First-principles data

Calculations on cleavage of bromine from surface-bound SiHBr, with SiH and Br both staying adsorbed, on tetragonal MoSi2(112) terminated by silicon with harmonic transition-state theory on rev-vdW-DF2 (remark: this method missed its lab check on barriers) yield a log10 kf(200 °C) in s⁻¹ of 10.9, a log10 kf(300 °C) in s⁻¹ of 11.2 and a log10 kf(400 °C) in s⁻¹ of 11.3.